First-principles data

Task: estimate the GGA-PBEsol result for PtRu (No. 166).
Answer: volume 14.2 Å³/atom